First-principles data

* monoclinic HfO$_2$, P dopant on a Hf site (PHf), charge 0, spin 1/2, about C1 symmetry, nucleus: Hf with 7 O at 2.03 to 2.23 Å, 3.44 Å from the atom with the most spin: r2SCAN on HSE06 geometries (remark: this charge is never the stable one; the isotropic part lacks core polarization) ¹⁷⁷Hf isotropic hyperfine parameter a$_{iso}$ 14.2 MHz, ¹⁷⁷Hf anisotropic hyperfine parameter b (A∥ = a + 2b) 1.57 MHz